First-principles data

DFT-PBEsol predicts that the band of the symmetric Mo-F stretch of F bonded to three Mo (one mode per cell) at the reacting site before the step F* + SiF3* → SiF4 (earlier: SiF4 dissociates at its bond to F) on bare molybdenum (110) substrate (1.1 nm² supercell) (remark: such values missed their lab check in r2SCAN+rVV10) has a harmonic wavenumber of 408 cm-1.

r2SCAN+rVV10 gives Sb_3 cluster on the clean ZrN(100) surface (minimum-energy piled-up or vertical arrangement) (remark: the program warned about an electronic state) a shortest Sb-Sb distance within the cluster of 2.75 Å, a shortest distance to a surface N atom of 3.03 Å, a net Bader charge on the cluster of -1.18 e, a net Hirshfeld spin moment on the cluster of 0.8 μB and an adhesion energy against the free cluster frozen in this shape (positive if bound) of 3.47 eV.

r2SCAN+rVV10 gives the band of the symmetric Si-C stretch of CH3 bonded to Si (one mode per cell) at the reacting site after the step O-H* + SiMe3(NMe2) → O-SiMe3* + HNMe2 on amorphous InGaZnO4 with 6.9 OH/nm² (1.2 nm² supercell) (remark: not checked against measurements; one small patch, and a learned potential made the glass; the product may have lower forms) an infrared intensity (per cell, field normal to the surface) of 2.3 km/mol.

TASK predicts that a near-interface Si dangling bond (3 × N back bonds) with SH added, Si3N4 on polar GaN faces (interface 2 between GaN (N face, (000-1)) and amorphous Si3N4, 1.0 Å into the Si3N4) (remark: one site in one model; shallow levels aren't counted; a lower structure may be missing; the passivant also bonds to other atoms; the passivant doesn't stay bonded at the defect; the defect moves or rebonds away from this site; a nearby site is lower; a lower state of another sort isn't counted) has a stable charge with the Fermi level at the VBM of GaN of 4 e and a stable charge with the Fermi level at the CBM of GaN of 0.00 e.

RPBE//rev-vdW-DF2 gives PtCl2(CO)2/PtSi(011) (b < a < c setting, Si-terminated) with 5.7 Cl/nm² preadsorbed (1.58 nm² surface supercell) (remark: the same calculation in rev-vdW-DF2 missed its lab check on clean surfaces; a pose with a barely broken bond is lower; an adsorbed state may be short-lived; it may split as it lands; the clean surface was searched harder than the layer; it binds differently on the clean surface) a change in adsorption energy from the clean surface (positive if weaker) of 0.35 eV.

DD-PBE0 on r2SCAN geometries gives interstitially incorporated In in amorphous La2Si2O7 (net charge +1, mean of the cells) (remark: not checked against measurements; a learned potential made the glass; a lower path may be missing) a barrier to migrate 10 Å from its lowest site of 2.60 eV.

HSE06 on r2SCAN geometries gives an In atom (bonded to 5 O; to 6 O without the defect; 2.54 Å from the defect) at an O vacancy (charge 0; the missing O was bonded to 4 In; nearest metals In at 2.0 Å, In at 2.2 Å, In at 2.5 Å, In at 2.5 Å and In at 3.4 Å) in amorphous In2O3 (remark: such values missed their lab check, which had only other elements; a learned potential made the glass; it may ionize in a larger cell) a quadrupole coupling C_Q of ¹¹⁵In of -323 MHz.

DFT-r2SCAN gives the gallium–silicon complex (Ga_{Al}–Si_{Al}) in w-aluminum nitride (global-minimum configuration found for each charge state) (remark: not checked against measurements) a relaxation volume (charge +1, Fermi level at the valence band top) of -1.3 Å³, a relaxation volume (charge +1, Fermi level at the conduction band bottom) of 5.4 Å³, a slope of the formation energy with tensile biaxial strain in the (001) plane (charge +1, Fermi level at the valence band top) of 144 meV/%, a slope of the formation energy with tensile strain under uniaxial stress along [100] (charge +1, Fermi level at the valence band top, minimum over orientations) of 50 meV/% and a slope of the formation energy with tensile strain under uniaxial stress along [100] (charge +1, Fermi level at the valence band top, maximum over orientations) of 52 meV/%.

DFT-PBEsol predicts that a single S adatom on monolayer WS2 (remark: not checked against measurements) has an adsorption energy from the free atom (negative if bound) of -2.175 eV.

rev-vdW-DF2 gives Sb adatom/4H-SiC(0001):H (one H on each outermost Si) (unreacted with the surface) (remark: the same calculation in r2SCAN+rVV10 missed its lab check; rests on an intact structure that is metastable against reacting with the surface) a binding energy against the free atom (positive if bound) of 0.16 eV.

RPBE predicts that diffusion of Sb through the fcc Rh lattice (remark: the same calculation in r2SCAN missed its lab check) has a migration barrier of the pair of substitutional Sb and a vacancy on Rh sites of 1.81 eV.

r2SCAN with HSE06 band edges predicts that a substitutional vanadium impurity at the aluminum site in rhombohedral LAO (R-3c) (remark: such peaks were too low in GaN; this method missed its lab check on levels) has an emission peak if radiative (hole capture at charge 0) of 2.11 eV.

LAK on r2SCAN geometries predicts that α-Ga2O3 (R-3c) with a 6.25% Ti fraction on the Ga sublattice (2.6×10²¹ cm⁻³) (neutral-dopant supercell, cell held at the pristine r2SCAN lattice, point symmetry 1 at the site, spin-orbit coupling omitted) (remark: not checked against measurements; another form is close in energy, and other methods may prefer it) has a mean energy of the second-lowest minority-spin Ti d level in the conduction band (above the valence band edge) of 6.62 eV, a bottom of the second-lowest minority-spin Ti d level in the conduction band (above the valence band edge) of 6.45 eV, a top of the second-lowest minority-spin Ti d level in the conduction band (above the valence band edge) of 6.81 eV, a filling of the second-lowest minority-spin Ti d level in the conduction band of 0.0 % and a share on Ti of the second-lowest minority-spin Ti d level in the conduction band of 68 %.

DFT-HSE06 predicts that a vacancy of O next to interstitial H in monoclinic HfO2 (P21/c) (on the O site with 3 Hf neighbours at a mean 2.08 Å, net spin 0 μB at charge +3 and 1 μB at charge +2) (remark: one charge is never the lowest (negative U); the pair isn't bound at some charges) has a transition level above valence band (+3/+2) of 3.54 eV and a transition level below conduction band (+3/+2) of 2.18 eV.

r2SCAN on HSE06 geometries predicts that F on O's site next to a vacancy of O in HfSiO4 (I41/amd) (charge 0, spin 1/2, about Cs symmetry, nucleus: Hf with 7 O at 2.08 to 2.27 Å, 2.98 Å from the atom with the most spin) (remark: this charge is never the stable one) has a net spin on the atom (in its Voronoi cell) of 0.055 electrons.

r2SCAN ΔSCF on r2SCAN+rVV10 geometries gives a surface O atom (bonded to H and Zn, and to Al of the adsorbate; 0.7 Å above the adsorbate-free surface's top heavy atom) beside reacted AlEt3 (split into C4H10Al (on O) and C2H5 (on Zn)) on hydroxylated wz-ZnO(0001) (5.6 μ-OH nm⁻²) (surface concentration Γ = 0.92 nm⁻²) (remark: its lab check passed, but had no case like this; the slab has an unscreened polarization field; the slab's own field lowers the top's lines by roughly 0.2 eV against the substrate's; other products may be lower) a core-level O 1s binding energy (from the vacuum level of the adsorbate-free surface, calibrated to one measured line) of 535.40 eV, a core-level O 1s binding-energy shift (relative to the substrate's own line) of 2.13 eV and an initial-state part of the O 1s shift (relative to the substrate's own line) of 0.64 eV.

LAK ΔSCF on r2SCAN geometries predicts that an N atom (bonded to 6 Ti at 2.06 to 2.19 Å; 2.0 Å from the defect's centre; 4.2 Å into the electrode from the electrode's other outer plane) at interstitial H (3.2 Å into the electrode from the electrode's outer plane) in a stack of TiN(001)/a-SiO2/TiN(001) (+1.7 O/nm²) (remark: atoms' shifts narrowly missed their lab check; one small model of the interface) has a core-level N 1s binding-energy shift (relative to the same atom without the defect) of -0.20 eV.

ωB97M-V/SMD//B3LYP-D4 predicts that the aqueous oxidation of the Si-Si bond of SiH(OSiH3)2-SiH3 (a cluster model of silicon's native oxide) by peracetic acid with HF (1 mol dm⁻³ preassociated etchant, 3 further water molecules treated explicitly, oxidation in more than one elementary step) (remark: this method missed its lab check; the change with temperature is unreliable) has a Gibbs energy barrier at 80 °C (largest rise from the reactants or any minimum reached first) of 105.7 kJ/mol and a log10 of the Eyring rate per bond in s⁻¹ (80 °C, 1 mol/L of preassociated etchant) of -2.8.

RPBE gives Zn5/Co(0001) (unreacted with the surface) (remark: the same calculation in r2SCAN+rVV10 missed its lab check; a larger cell may hold a lower, longer shape) an energy of the heaped or upright form less the flat-lying form of 0.25 eV.

rev-vdW-DF2 gives solid Zn(C8H14NO)2 (C8H14NO has SMILES CC([O-])=CC(C)=NC(C)C) (molecular crystal, space group Iba2, 4 formula units per primitive cell) (remark: this method missed its lab check on differences between like compounds; this functional's sublimation energies depend on the pseudopotentials) a static sublimation energy (no vibrations) of 139.8 kJ/mol, a sublimation enthalpy at 298 K of 134.8 kJ/mol, an energy to separate the crystal into unrelaxed molecules of 143.6 kJ/mol and an energy change of a free molecule on relaxing from its shape in the crystal of -3.8 kJ/mol.

DFT-r2SCAN gives a Zn atom (bonded to 4 O at 1.96 to 2.05 Å) in amorphous gallium-zinc oxide (2:1 Ga:Zn) (no defects, quench #4) (remark: such values missed their lab check; a learned potential made the glass; the sign means little, as η is near 1) a quadrupole coupling C_Q of ⁶⁷Zn of -17.1 MHz and a field-gradient asymmetry η of 0.98.

LAK ΔSCF on r2SCAN geometries gives an O atom (of a hydroxyl; neighbours Ga at 2.05 Å (which has 6 O), In at 2.15 Å (6 O); H at 0.973 Å; 0.97 Å from the defect) at interstitial H (charge +1; as a hydroxyl; nearest metals Ga at 2.2 Å, In at 2.6 Å, In at 3.0 Å, Ga at 3.1 Å and In at 3.2 Å) in amorphous indium-gallium oxide (3:1 In:Ga) (remark: a learned potential made the glass; without the cell's charged background, about 0.2 eV higher per unit of positive charge) a core-level O 1s binding-energy shift (relative to its element's mean in the defect-free film) of 1.59 eV.

binary-encounter-Bethe (BEB) theory on Hartree-Fock orbitals with an ωB97M-V threshold gives gaseous SiMe3(O2CH) (name: (formato)trimethylsilane) (remark: not checked against measurements) a total electron-impact ionization cross section at 12 eV of 0.131 Å².

DFT-r2SCAN predicts that a hydrogen interstitial defect in zinc-blende ZnS (charge state -1) (remark: such values missed their lab check, which had only other elements) has an initial-state Zn 2p binding-energy shift from the perfect crystal (mean over 2 atoms 1.8 Å from the defect's centre) of -0.87 eV, an initial-state Zn 2p binding-energy shift from the perfect crystal (mean over 2 atoms 2.3 Å from the defect's centre) of -0.59 eV, an initial-state S 2p binding-energy shift from the perfect crystal (one atom 2.8 Å from the defect's centre, the 3rd highest in value of 3 sorts there) of -0.76 eV, an initial-state S 2p binding-energy shift from the perfect crystal (mean over 4 atoms 2.8 Å from the defect's centre, the 2nd highest in value of 3 sorts there) of -0.55 eV, an initial-state S 2p binding-energy shift from the perfect crystal (one atom 2.8 Å from the defect's centre, the highest in value of 3 sorts there) of -0.41 eV and an initial-state Zn 2p binding-energy shift from the perfect crystal (mean over 3 atoms 4.5 Å from the defect's centre) of -0.36 eV.

HSE06 on r2SCAN geometries predicts that an O atom (neighbours Zn at 1.88 Å (which has 2 O), Zn at 1.89 Å (4 O), Zn at 1.93 Å (4 O); 3.45 Å from the defect) at an O vacancy holding one H (charge 0; as H on metal; the missing O was bonded to 1 Ga and 3 Zn; nearest metals Ga at 2.0 Å, Zn at 2.0 Å, Zn at 2.5 Å, Zn at 2.5 Å and Zn at 2.8 Å) in amorphous gallium-zinc oxide (1:2 Ga:Zn) (remark: not checked against measurements; a learned potential made the glass; this form is never the stable one in HSE06) has an isotropic ¹⁷O hyperfine coupling of -108 MHz, a principal ¹⁷O hyperfine value (smallest in size) of -86.0 MHz, a principal ¹⁷O hyperfine value (middle in size) of -87.0 MHz and a principal ¹⁷O hyperfine value (largest in size) of -150 MHz.

optB86b-vdW on r2SCAN geometries predicts that dissolved Al in RuSi (Pm-3m) (rich limits set by the pure elements or spontaneous vacancies, ignoring other compounds) (remark: the same calculation in r2SCAN missed its lab check) has an equilibrium activation energy of diffusion by Si vacancies, from its most stable site (Ru-rich) of 2.40 eV and an equilibrium activation energy of diffusion by Si vacancies, from its most stable site (Si-rich) of 3.00 eV.

r2SCAN ΔSCF on r2SCAN+rVV10 geometries gives a Si atom (bonded to 3 H and N) of intact adsorbed SiH3(NEt2) on 0.25 ML O(fcc)/Ir(111)-(2×2) (surface concentration Γ = 0.98 nm⁻²) (remark: not checked against measurements; at best metastable, as a reacted form is lower) a core-level Si 2p3/2 binding-energy shift (relative to Si bonded to 3 H and N in gaseous SiH3(NEt2), after adding the adsorbate-free surface's work function) of -0.14 eV, an initial-state part of the Si 2p3/2 shift (relative to Si bonded to 3 H and N in gaseous SiH3(NEt2), after adding the adsorbate-free surface's work function) of 1.64 eV and a final-state (screening) part of the Si 2p3/2 shift (relative to Si bonded to 3 H and N in gaseous SiH3(NEt2), after adding the adsorbate-free surface's work function) of -1.78 eV.

r2SCAN+rVV10 gives a free-standing (001) film of 6 cation layers cut from polar orthorhombic (Pca21) ZrO2 (polar axis c, 1×2 cell, with 2 × (OH⁻ added on the positive face and H⁺ added on the negative face), doped with 2 Sm for Zr and 1 O vacancy per 53 Å² cell, dopants in the outermost cation layer at the polarization's positive face) (remark: not checked against measurements; includes a lasting rearrangement of the host; sensitive to the arrangement of H) a change on doping in the vacuum-level step (polarization's positive face minus polarization's negative face) of -0.21 eV.

rev-vdW-DF2 gives the band of the O-H stretch of weakly hydrogen-bonded OH bonded to Si (the higher in wavenumber of 2 such; 3 modes per cell) at the reacting site after the step O-SiMe3* + [AlMe2(OiPr)]2 → O-Al2Me3(OiPr)2* + SiMe4 (earlier: SiMe3(NMe2) binds at O-H and loses NMe2 as HNMe2) on α-cristobalite SiO2(101) with 4.9 single silanols per nm² (1.6 nm² cell) (remark: not checked against measurements; the product may have lower forms) an infrared intensity (per cell, field normal to the surface) of 72 km/mol.

DFT-HSE06 gives the hafnium–vacancy complex (Hf_{Al}–V_{Al}) in alpha-aluminum oxide (R-3c) (global-minimum configuration found for each charge state) (remark: the supercell may bias an open shell's anisotropy; not checked against measurements) a transition level above the valence band top at a hydrostatic volume change of -1.5% (0/-1) of 1.552 eV, a transition level above the valence band top at a hydrostatic volume change of +1.5% (0/-1) of 1.543 eV, a transition level above the valence band top at -2% biaxial strain in the (001) plane (0/-1) of 1.502 eV, a transition level above the valence band top at +2% biaxial strain in the (001) plane (0/-1) of 1.420 eV, a transition level above the valence band top at -1% strain under uniaxial stress along [100] in the most favourable orientation (0/-1) of 1.523 eV and a transition level above the valence band top at +1% strain under uniaxial stress along [100] in the most favourable orientation (0/-1) of 1.526 eV.

rev-vdW-DF2//r2SCAN+rVV10 predicts that the etch step *OH + *OH → *O + H2O(g) (H2O forming from OH and a neighbouring OH; once the site has reacted with 2 HF) on bare (-111) surface of monoclinic ZrO2 (surface unit cell of 1.33 nm²) (remark: not checked against measurements; other bonds change too; the initial surface may have a lower form) has a reaction energy (to the separated products, at the best site found) of 1.19 eV.

CCSD(T)//ωB97X-D3(BJ) predicts that the gas-phase dissociative ionization e⁻ + MoMeCl5 → MoMeCl4⁺ (rearranged) + Cl + 2 e⁻ (remark: not checked against measurements; some of this molecule's thresholds have a large triples correction) has a thermochemical threshold energy at 0 K of 9.56 eV.